{"formula": "Sn₃MnHf₅", "sg": "P6₃/mcm, No. 193", "xc": "PBE", "magnetization M [μB per atom]": 0.0}